Computed values

Task: estimate the DFT (r2SCAN) result for hexagonal TaAlB₄ (P6/mmm).
Answer: rigidity modulus 186 GPa and elastic modulus 442 GPa

Q: What does DFT (r2SCAN) give for orthorhombic CsRbBa₂Hf₂Ta₂O₁₂ (Pmma)?
A: The enthalpy of formation is -3.2 eV per atom.

Task: estimate the DFT (r2SCAN) result for monoclinic LiSi₈As₃ (P2₁/m).
Answer: enthalpy of formation -0.1 eV per atom

Q: What does r2SCAN+D4 give for rhombohedral BiAs (R3)?
A: The V/N is 31 Å³ per atom.